First-principles data

Compound	Symmetry	System	Functional	Remark	²⁹Si a_iso [MHz]	Silicon-29 dipolar hyperfine coupling constant (A∥ − A_iso)/2 [MHz]
Si-I	-	nearest-neighbor Al_Si–In_Si pair, charge -1, spin 1/2, about C3v symmetry, nucleus: Si with 3 Si at 2.34 to 2.35 Å and 1 Al at 2.39 Å, 2.39 Å from the atom with the most spin, mean of 3 alike	PBEsol on HSE06 geometries	the isotropic part lacks core polarization	-4.67	-2.51
4H-SiC	-	nearest-neighbor F_C–F_i pair, 4H polytype, charge +1, spin 1/2, on the quasi-cubic site of C, about C1 symmetry, nucleus: Si with 4 C at 1.89 to 1.91 Å, 3.26 Å from the atom with the most spin	DD-PBE0 on HSE06 geometries	probably depends on the cell's size; the isotropic part lacks core polarization	-129	-0.50
β-Si3N4	-	nearest-neighbor P_Si–V_N pair, charge -1, spin 1/2, on the N site with 3 Si at a mean 1.74 Å, about C1 symmetry, nucleus: Si with 4 N at 1.73 to 1.74 Å, 3.14 Å from the atom with the most spin	r2SCAN on HSE06 geometries	this charge is never the stable one; the isotropic part lacks core polarization	-38.3	-1.99
alpha-quartz SiO2	P3221	interstitial N, charge -2, spin 1/2, about C1 symmetry, nucleus: Si with 4 O at 1.58 to 1.63 Å, 4.13 Å from the atom with the most spin	DD-PBE0 on HSE06 geometries	this charge is never the stable one; the isotropic part lacks core polarization	1.24	-0.15